SrCaPo2 (R-3m, no. 166) by r2SCAN shifted to the HSE06 gap+SOC -> index of refraction at 589 nm for light polarized perpendicular to the c-axis 3.26, refractive index along the c axis at 589 nm 3.27
Fe5V(PO4)6 (P1, no. 1) by r2SCAN+U shifted to the HSE06 gap -> RI at 589 nm (56° from the c axis) 2.00, real part of the refractive index at 589 nm with the electric field 49° off the b axis 2.02, 589 nm refractive index along an indicatrix axis inclined at 31° to a 2.07
Al2SnSe4 (Cccm, no. 66) by r2SCAN+rVV10 shifted to the HSE06 gap -> n (E ∥ a, λ = 589 nm) 3.05, refractive index along the b axis at 589 nm 3.35, refractive index along the c axis at 589 nm 3.22
Sr2Pb2EuCu3O8 (P4/mmm, no. 123) by r2SCAN shifted to the HSE06 gap -> index of refraction at 589 nm for light polarized perpendicular to the c-axis 3.38, refractive index along the c axis at 589 nm 2.70
Na2BeGeTe4 (I-4, no. 82) by r2SCAN+rVV10 shifted to the HSE06 gap -> index of refraction at 589 nm for light polarized perpendicular to the c-axis 3.11, refractive index along the c axis at 589 nm 3.00
Cs4CeY3S8 (R-3m) by r2SCAN+rVV10 shifted to the HSE06 gap -> index of refraction at 589 nm for light polarized perpendicular to the c-axis 2.08, refractive index along the c axis at 589 nm 2.03
CaFe(NO)(CN)5·4H2O (P-1) by r2SCAN+rVV10 shifted to the HSE06 gap -> 589 nm refractive index along an indicatrix axis inclined at 11° to a 1.65, real part of the refractive index at 589 nm with the electric field 22° off the b axis 1.67, refractive index at 589 nm for light polarized nearly perpendicular to the ab plane 1.87
Tl2RaBr8 (C2/m, no. 12) by r2SCAN+rVV10 shifted to the HSE06 gap -> refractive index at 589 nm normal to the ab plane 2.08, refractive index along the b axis at 589 nm 2.17, n (E ∥ a, λ = 589 nm) 2.26